{"compound": "SrIr₂P₂", "space_group": "P3₂21, trigonal", "method": "HSE06 hybrid DFT", "theoretical smallest direct gap [eV]": 0.679}
{"compound": "GeH₃Cl", "space_group": "Cmc2₁, orthorhombic", "system": "at 6 GPa", "method": "evGW@r²SCAN", "theoretical smallest direct gap [eV]": 7.899}